{"formula": "Ca3TaTi2O9", "sg": "P-3m1", "xc": "PBEsol", "E_form [eV per atom]": -3.1}